{"formula": "(101) PtSi2 surface", "sg": "Pnnm, orthorhombic", "xc": "RPBE", "Ead of H using RPBE [eV]": 0.103, "CO adsorption energy (RPBE) [eV]": -0.87, "RPBE-calculated ΔE_ads(H) − ΔE_ads(CO) [eV]": 0.97}
{"formula": "Ti6GaGe", "sg": "P-6m2, hexagonal", "xc": "RPBE", "Ead of H using RPBE [eV]": -1.138}